Formula; Space group; System; Theory; Result
tetragonal Sr2PdCu4Sb3; P-4m2; -; SOGGA; DOS within ~0.4 eV of EF 0.306 states/eV per atom
tetragonal MgZr2Al; I4/mmm; neutral interstitial H atom, 32-atom cell; r2SCAN meta-GGA; DOS within ~0.4 eV of EF 0.778 states/eV per atom
cubic Ti6Pt7Al16; Fm-3m; In-for-Al substitution (13-fold site), 1 in 16; optB88-vdW; DOS within ~0.4 eV of EF 0.350 states/eV per atom
monoclinic Ta2Ru3Rh3; Pm; -; HSEsol; "DOS within ~0.4 eV of EF 0.595 states/eV per atom; mixing enthalpy with respect to P63/mmc TaRh3 and P63/mmc TaRu3 -28.56 meV atom⁻¹"
tetragonal SrIrSi; P4/nmm; -; BEEF-vdW; DOS within ~0.4 eV of EF 0.494 states/eV per atom
hexagonal MgCu2In; P6_3/mmc; -; DFT-LDA; DOS within ~0.4 eV of EF 0.283 states/eV per atom
hexagonal LaPt6Ga4; P-6m2; Si-for-Ga substitution (9-fold site), 1 in 12; r2SCAN meta-GGA; DOS within ~0.4 eV of EF 0.396 states/eV per atom
CsCl-type LaIn; Pm-3m; neutral La vacancy, 32-atom cell; vdW-DF-cx; DOS within ~0.4 eV of EF 0.796 states/eV per atom
tetragonal Nb4FeP; P4/mcc; -; r2SCAN meta-GGA; DOS within ~0.4 eV of EF 0.883 states/eV per atom
hexagonal MoTaS4; P-6m2; P-for-S substitution (next to 3 Mo), 1 in 16; r2SCAN-L; DOS within ~0.4 eV of EF 0.474 states/eV per atom
monoclinic Zr3TiMoC5; Cm; -; r2SCAN meta-GGA; DOS within ~0.4 eV of EF 0.228 states/eV per atom
tetragonal YTiGe; I4/mmm; -; r2SCAN+D3(BJ)-ATM; "DOS within ~0.4 eV of EF 0.522 states/eV per atom; spin polarization near EF 27.45 %; maximum spin magnetic moment on a single atom 1.097 μB"